DFT results

Calculations on Bi2ZnO6 [P4_2/mnm] (temperature: 300, grain: 50) with Boltzmann equation in r²SCAN (remark: without scattering by electrons) yield a r2SCAN BTE lattice thermal conductivity at room temperature, averaged over x, y and z of 7.82 W/(m K), a smallest eigenvalue of the κL tensor at room temperature (r2SCAN-BTE) of 7.60 W/(m K), a ratio of κL in the most conductive direction to that in the least conductive at room temperature (Boltzmann transport, r²SCAN) of 1.04 and an isotropically averaged lattice contribution to the thermal conductivity for a crystallite size of 50 nm at room temperature (DFT, r2SCAN) of 4.5 W/(m K).
With Boltzmann equation in r²SCAN, we obtain for ZrSnO4 [Cmmm] (temperature: 300) a r2SCAN BTE lattice thermal conductivity at room temperature, averaged over x, y and z of 29.49 W/(m K), a smallest eigenvalue of the κL tensor at room temperature (r2SCAN-BTE) of 23.70 W/(m K), a ratio of κL in the most conductive direction to that in the least conductive at room temperature (Boltzmann transport, r²SCAN) of 1.66, a r2SCAN BTE mode-averaged phonon linewidth normalized by frequency at room temperature of 1.30 % and a coherence fraction κC/(κP + κC) at room temperature from r2SCAN BTE calculations of 1.00 %.
Calculations on HfO2 [P4_2/mnm] (temperature: 300) with Boltzmann equation in PET-MAD, on a structure that the potential relaxed and DFT didn't yield a κC/(κP + κC) at room temperature (phonon BTE, ML potential) of 0.97 %, a Γ_4ph/Γ_total of heat-carrying modes (300 K, BTE, ML potential) of 4.4 %, a thermal-conductivity-weighted median phonon mean free path at room temperature from the BTE with a machine-learning interatomic potential of 41.6 nm, a κph(300 K) along a from Boltzmann transport with a machine-learned force field of 21.98 W/(m K), a bb component of the lattice thermal conductivity tensor at room temperature (BTE with MLIP force constants) of 21.98 W/(m K) and a lattice thermal conductivity κL in the c direction at room temperature from the phonon BTE with a machine learning interatomic potential of 31.20 W/(m K). Experimentally, HfO2 (phase not stated) has a thermal conductivity of 1.14 W/(m K) (298 to 698 K) and a thermal conductivity of 1.73 W/(m K) (ceramic).
With r²SCAN, we obtain for Mo3O7F2 [Amm2] a spectral width of the transparent region above the lowest plasmon frequency of 1.03 eV, a spectral width of the hyperbolic region of 0.13 eV, a CIE 1976 a,b chroma of 22, a L* value of 44, a CIE a* of 19 and a CIE 1976 colour parameter b* of 11.